DFT results

Task: estimate the hybrid DFT (HSE06) result for Na<sub>3</sub>Sc<sub>2</sub>AlSb<sub>3</sub>H<sub>3</sub> (No. 146) (remark: doubtful: the cell is unstable against strain in DFT).
Answer: bulk modulus K 39 GPa